Q: What does r2SCAN+rVV10 give for CsBiHgTe3 (space group Cmcm)?
A: The mean Cs Bader volume is 38.8 Å³, the mean Bi Bader volume is 25.9 Å³, the mean Hg Bader volume is 26.8 Å³ and the mean Te Bader volume is 44.0 Å³.

Q: What does r2SCAN+rVV10 give for C11H11N5O5 (space group P-1)?
A: The mean C Bader volume is 8.5 Å³, the mean H Bader volume is 3.8 Å³, the mean O Bader volume is 16.4 Å³ and the mean N Bader volume is 13.8 Å³.

Q: What does DFT (r2SCAN) give for La3AuGa3 (space group C2/m)?
A: The mean La Bader volume is 25.2 Å³, the mean Au Bader volume is 28.3 Å³ and the mean Ga Bader volume is 26.4 Å³.

Q: What does DFT (r2SCAN) give for Sc5S2 (space group C2/c)?
A: The mean Sc Bader volume is 17.0 Å³ and the mean S Bader volume is 26.1 Å³.

Q: What does DFT (r2SCAN) give for Sc4Mg3Zn (space group P4/mmm)?
A: The mean Sc Bader volume is 16.7 Å³, the mean Mg Bader volume is 26.2 Å³ and the mean Zn Bader volume is 30.7 Å³.

Task: estimate the r2SCAN+U+rVV10 result for CsPb2MnCl8 (space group P-1).
Answer: mean Cs Bader volume 35.9 Å³, mean Pb Bader volume 25.1 Å³, mean Mn Bader volume 9.5 Å³ and mean Cl Bader volume 30.8 Å³

Q: What does DFT (r2SCAN) give for Pd6Pt3Zn (space group P21/m)?
A: The mean Pd Bader volume is 14.6 Å³, the mean Pt Bader volume is 16.5 Å³ and the mean Zn Bader volume is 10.9 Å³.

Task: estimate the r2SCAN+rVV10 result for Bi2Se2S (space group R-3m).
Answer: mean Bi Bader volume 23.5 Å³, mean Se Bader volume 33.4 Å³ and mean S Bader volume 26.6 Å³

Task: estimate the DFT (r2SCAN) result for BaPd2InAl (space group P4/nmm).
Answer: mean Ba Bader volume 25.5 Å³, mean Pd Bader volume 27.3 Å³, mean In Bader volume 23.0 Å³ and mean Al Bader volume 11.1 Å³

Q: What does r2SCAN+rVV10 give for C15H15N3O2 (space group P-1)?
A: The mean C Bader volume is 9.8 Å³, the mean H Bader volume is 5.9 Å³, the mean O Bader volume is 17.5 Å³ and the mean N Bader volume is 12.4 Å³.

Q: What does DFT (r2SCAN) give for SrSiTeO6 (space group P312)?
A: The mean Sr Bader volume is 17.5 Å³, the mean Si Bader volume is 2.6 Å³, the mean Te Bader volume is 8.6 Å³ and the mean O Bader volume is 14.5 Å³.

Q: What does DFT (r2SCAN) give for Li2SO4 (space group Cmcm)?
A: The mean Li Bader volume is 3.2 Å³, the mean S Bader volume is 3.4 Å³ and the mean O Bader volume is 14.5 Å³.

Task: estimate the DFT (r2SCAN) result for Sc4Rh3 (space group R-3m).
Answer: mean Sc Bader volume 11.6 Å³ and mean Rh Bader volume 27.9 Å³

Task: estimate the DFT (r2SCAN) result for Pd9CuAl2 (space group P4/mmm).
Answer: mean Pd Bader volume 16.4 Å³, mean Cu Bader volume 11.4 Å³ and mean Al Bader volume 7.0 Å³

Task: estimate the r2SCAN+rVV10 result for CoIrBi6 (space group C2/m).
Answer: mean Co Bader volume 14.5 Å³, mean Ir Bader volume 23.5 Å³ and mean Bi Bader volume 29.8 Å³

Task: estimate the r2SCAN+U+rVV10 result for Tl2AgCuBr6 (space group P21/c).
Answer: mean Tl Bader volume 31.3 Å³, mean Ag Bader volume 16.9 Å³, mean Cu Bader volume 11.7 Å³ and mean Br Bader volume 31.4 Å³

Task: estimate the DFT (r2SCAN) result for SrAu2(SO4)4 (space group C2/m).
Answer: mean Sr Bader volume 17.2 Å³, mean Au Bader volume 19.9 Å³, mean S Bader volume 3.6 Å³ and mean O Bader volume 15.5 Å³

Q: What does DFT (r2SCAN) give for Ba20Al5Ru7O44 (space group Pm)?
A: The mean Ba Bader volume is 23.5 Å³, the mean Al Bader volume is 3.4 Å³, the mean Ru Bader volume is 9.9 Å³ and the mean O Bader volume is 14.6 Å³.

Q: What does r2SCAN+rVV10 give for C7H3AgN2O2S (space group P21/c)?
A: The mean Ag Bader volume is 18.6 Å³, the mean C Bader volume is 9.2 Å³, the mean O Bader volume is 15.3 Å³, the mean N Bader volume is 11.4 Å³, the mean H Bader volume is 5.7 Å³ and the mean S Bader volume is 22.3 Å³.

Task: estimate the r2SCAN+rVV10 result for CsK5At6 (space group C2/m).
Answer: mean Cs Bader volume 40.9 Å³, mean K Bader volume 23.9 Å³ and mean At Bader volume 69.9 Å³

Task: estimate the r2SCAN+rVV10 result for Tl4RhSbCl12 (space group P4/mmm).
Answer: mean Tl Bader volume 29.4 Å³, mean Rh Bader volume 12.9 Å³, mean Sb Bader volume 12.1 Å³ and mean Cl Bader volume 26.9 Å³

Q: What does DFT (r2SCAN) give for La6Rh2N (space group P21/c)?
A: The mean La Bader volume is 28.0 Å³, the mean Rh Bader volume is 32.9 Å³ and the mean N Bader volume is 15.1 Å³.

Task: estimate the DFT (r2SCAN) result for Rb2SbB3O8 (space group P21/c).
Answer: mean Rb Bader volume 25.2 Å³, mean Sb Bader volume 8.8 Å³, mean B Bader volume 1.5 Å³ and mean O Bader volume 15.3 Å³

Task: estimate the r2SCAN+rVV10 result for RbPuTe4 (space group P4/nbm).
Answer: mean Rb Bader volume 29.9 Å³, mean Pu Bader volume 22.5 Å³ and mean Te Bader volume 40.7 Å³